Computed values

When the reactant complex of the gas-phase abstraction Pt(CH3)2(cod) + H → Pt(CH2)(CH3)(cod) + H2 (doublet; cod: 1,5-cyclooctadiene) is calculated with PBE0-D3(BJ)//ωB97X-D3(BJ) (remark: not checked against measurements), the enthalpy relative to the separated reactants at 298 K is -92.3 kJ mol⁻¹.
When the reaction Cu* + 2 Cl* + 2 pyridine(g) → Cu vacancy + CuCl2(py)2(g) (py = pyridine) at a top Cu atom (originally bonded to 4 Cl) on CuCl2(001) surface (1.67 nm² cell) is calculated with rev-vdW-DF2//r²SCAN+rVV10 (remark: not checked against measurements; a lower magnetic state may exist; its electronic state is in doubt), the ΔE_rxn per atom removed (overall reaction) is 0.81 eV.
When the band of the rock of CH3 bonded to N (mixed with the rock of CH3 bonded to C; the higher in wavenumber of 2 such; 2 modes per cell) at the reacting site after the step Si-H* + Hf(NEtMe)4 → Si-Hf(NEtMe)3* + HNEtMe on H/Si(100)-(2×1) at 1 ML coverage (one H on each dimerized Si) (1.2 nm² cell) is calculated with rev-vdW-DF2 (remark: not checked against measurements; the product may have lower forms), the infrared intensity per cell for polarization perpendicular to the surface is 10 km/mol.
We ran RPBE at r²SCAN's lattice on a N interstitial defect (N_i) in cubic diamond (C) (charge +1, C2 but nearly C2v symmetry) and found that its defect bond length d_N-C (shortest) is 1.262 Å.
When Li2Pd in #191 (r2SCAN structure) is calculated with r2SCAN meta-GGA (remark: the lattice has imaginary phonons at 295 K in one or more functionals), the ⟨v_F⟩ is 9.56 ×10⁵ m/s.
We ran PBEsol on HSE06 geometries on a pair made of a substitutional Al impurity at the Si site and a substitutional F impurity at the O site (Al_Si–F_O) in alpha-quartz SiO2 in #154 (charge +1, spin 1/2, about C1 symmetry, nucleus: O with 1 Si at 1.63 Å and 1 Al at 1.70 Å, 2.62 Å from the atom with the most spin) (remark: HSE06, which gave the structure, may spread the hole too far) and found that its isotropic ¹⁷O hyperfine constant A_iso is -7.91 MHz, its anisotropic ¹⁷O hyperfine coupling constant b (A∥ = a + 2b) is -36.6 MHz, its ¹⁷O NQCC is 4.63 MHz and its ∫(ρ↑ − ρ↓) dV over the atom's Voronoi cell is 0.239 electrons.
We ran RPBE on trivalent Si center back-bonded to two Si atoms and one O atom near the interface of Si(001)/SiO2/HfO2 (0.5 Å into the Si from interface 4, the lower (001) face of Si against SiO2, total charge 0, reaction: Si-H + NH3 → Si-NH2 + H2) (remark: one path at one site in one model; the products have a lower arrangement; not checked against measurements) and found that its E_final − [E(isolated neutral passivated site) + E(NH3, gas)] is 0.82 eV.
We ran RPBE on a 2-atom Ru cluster on Cu(100) (unreacted with the surface) (remark: the same calculation in r2SCAN+rVV10 missed its lab check) and found that its energy of the heaped or upright form less the flat-lying form is 1.86 eV.
We ran r²SCAN+rVV10 on the band of the antisymmetric Mo-F stretch of F bonded to Mo (mixed with the bend of OH bonded to two Al; 2 modes per cell) at the reacting site before the step O-H* + O-MoF5* → (O)2MoF4* + HF (earlier: MoF6 binds at O-H and loses F as HF) on hydroxylated alpha-Al2O3 (0001) carrying 15.3 × 10¹⁴ bridging OH/cm² (1.4 nm² cell) (remark: such values missed their lab check in r2SCAN+rVV10; less sure, as it couples to atoms that were held) and found that its ν̃_harm of the band's lowest-wavenumber component is 611 1/cm and its harmonic wavenumber of the highest mode in the band is 619 1/cm.
When the reaction O-H* + HfCp2Cl2 → O-Hf(C5H5)2Cl* + HCl (HfCp2Cl2 = dichlorobis(cyclopentadienyl)hafnium) on amorphous MoO3 with 4.1 OH per nm² (a model of molybdenum's native oxide) (1.46 nm² cell, gas at 10 Pa) is calculated with transition-state theory on optB88-vdW//r²SCAN+rVV10 (remark: r2SCAN+rVV10 missed its lab check on sticking probabilities; from a constrained structure, not a true saddle; one patch of a glass that a learned potential made; with estimated vibrations), the log10 of the reaction probability per impingement at T = 250 °C is 0.0.
When a substitutional Y impurity at the Si site (Y_Si) in beta-Si3N4 (net spin 1 μB at charge 0 and 0 μB at charge -1) is calculated with DD-r²SCAN, the (0/−) acceptor level above the valence band is 1.20 eV and the (0/−) acceptor level below the conduction band is 5.75 eV.
When gaseous SnCl2(AsH3) is calculated with PBE0-D3(BJ), the μ is 4.40 D, the ε_HOMO is -7.36 eV, the calculated ε_LUMO − ε_HOMO is 5.37 eV, the zero-point vibrational energy (ZPVE) is 67.6 kJ mol⁻¹, the entropy at 298 K and standard pressure is 400 J/(mol K) and the harmonic ν̃ of the most intense IR band is 880 1/cm.
When the Rh + Bi system (two neutral atoms in free space) (lowest electronic state found, classical scattering by the repulsive part of the potential, by centre-of-mass energy) is calculated with scalar-relativistic MP2 (remark: not checked against measurements; far from CCSD(T), as second order isn't enough), the transport cross section at 100 eV is 5.73 Å² and the transport cross section at 300 eV is 3.80 Å².
When the gas-phase DEA channel AlH3(OH2) + e⁻ → AlH2(OH2)⁻ (as loosely bound fragments) + H is calculated with ωB97M-V//ωB97X-D3(BJ) (remark: not checked against measurements), the thermochemical reaction threshold ΔE(0 K) is 2.80 eV.
We ran scalar-relativistic Hartree-Fock on an isolated pair of neutral S and Os atoms (lowest electronic state found, relative to the separate atoms) (remark: not checked against measurements) and found that its interatomic potential at 0.3 Å is 7136.8 eV, its interatomic potential at 0.35 Å is 4782.1 eV, its interatomic potential at 0.4 Å is 3315.0 eV, its interatomic potential at 0.45 Å is 2341.3 eV, its interatomic potential at 0.5 Å is 1684.1 eV and its interatomic potential at 0.6 Å is 930.0 eV.
When the gas-phase reaction SiMe3Et → SiMe2Et + Me is calculated with a collision-limit estimate on CCSD(T)//PBE0-D3(BJ) (remark: not checked against measurements), the common logarithm of an upper bound on the high-pressure-limit rate constant in s⁻¹ at 200 °C is -23.4, the common logarithm of an upper bound on the high-pressure-limit rate constant in s⁻¹ at 300 °C is -16.0 and the common logarithm of an upper bound on the high-pressure-limit rate constant in s⁻¹ at 400 °C is -10.9.